[r2SCAN+rVV10] monolayer of HfSe2 atop a polar Ga2Se3 monolayer isostructural with α-In2Se3, commensurate 1×1 on 1×1 cell with the polar layer strained, its dipole moment away from HfSe2, contact on its octahedrally coordinated side (remark: not checked against measurements): HfSe2 VBM with respect to the vacuum level below the polar layer = -4.631 eV, CBM offset ΔE_CBM of HfSe2 referenced to the polar layer = -0.275 eV, vacuum-aligned CBM of HfSe2 (vacuum reference below the polar layer) = -3.755 eV